{"formula": "rubidium sodium cobalt chloride (Rb3NaCo2Cl8)", "sg": "P-3m1", "xc": "HSE06", "computed band gap [eV]": 4.57}